{"compound": "4H-SiC (P63mc) with a substitutional Pb concentration of 1.3×10²¹/cm³ (2.78% of Si lattice sites)", "system": "periodically repeated neutral dopants, h site coordinated by 4 C, r2SCAN lattice constants of the pristine host, site symmetry 3m, no SOC", "method": "HSE06 on r2SCAN geometries", "remark": "not checked against measurements; another form is close in energy, and other methods may prefer it", "mean energy of the Pb s level in the conduction band (above the valence band edge) [eV]": 5.38, "bottom of the Pb s level in the conduction band (above the valence band edge) [eV]": 5.38, "top of the Pb s level in the conduction band (above the valence band edge) [eV]": 5.38, "filling of the Pb s level in the conduction band [%]": 0.0, "share on Pb of the Pb s level in the conduction band [%]": 27}